1. orthorhombic Sn₂La in Cmmm, (100) facet, 4.5 Å film: PET-OMAD-S (machine-learned potential) surface energy 0.70 J m-2